(0001) face of ruthenium with 25% of its hcp hollows filled by oxygen in a 2×2 superstructure, surface Ru atom (bonded to 9 Ru, and to 2 C of the adsorbate; 1.2 Å below the adsorbate-free surface's top heavy atom) beside intact adsorbed CpH, adsorbed at an areal density of 0.99/nm² by r²SCAN+rVV10 (remark: a bond of the surface opens) => shortest bond length Ru-Ru 2.57 Å, longest bond length Ru-Ru 2.81 Å, shortest bond length Ru-C (to the adsorbate) 2.17 Å, longest bond length Ru-C (to the adsorbate) 2.40 Å